First-principles data

At the DFT (r2SCAN) level, Sn_P in calcium gold phosphide CaAuP in P63/mmc (1 in every 8 substituted) (remark: doubtful) shows a substitution energy of 1.19 eV.

According to HISS, Ni2Ag2In5Bi in P3m1 has a density of states within about 0.2 eV of the Fermi level of 0.363 states/eV per atom.

At the DFT (r2SCAN) level, the (100) surface of TiCoPtGa in I-4m2 (3.9 Å film) shows a mean distance to the nearest neighbour of 2.470 Å, a distance between the film's outermost nuclei of 2.520 Å and a shortest distance between two atoms of 2.393 Å.

At the hybrid DFT (HSE06) level, neutral P_i in In8PAs3Sb4 in R3m (supercell size: 48 atoms) (remark: doubtful: the k-mesh, or the interpolation on it, may be too coarse) shows a calculated gap between filled and empty levels of 0.000 eV.

At the hybrid DFT (HSE06) level, Mo_Ge in rutile GeO2 in P42/mnm (1 in every 16 substituted) (remark: doubtful: differences from other cells or methods may come from unequal k-meshes, smearings or other settings) shows a largest spin moment on one atom of 1.240 μB.

At the DFT (PBEsol) level, the hafnium silver sulfide HfAg3S4 in P-43m shows a density of states within about 0.4 eV of the Fermi level of 0.704 states/eV per atom.

According to r2SCAN+rVV10, the (11-20) face of CrMo3C2N2 in P3m1 (4.2 Å thick film) has a density of states within about 0.2 eV of the Fermi level of 0.645 states/eV per atom.

According to DFT (r2SCAN), Se substituting for P (site 1 of 3) in Ga4Al2P3As3 in Pm (1 in 6) has a substitution energy of 0.78 eV.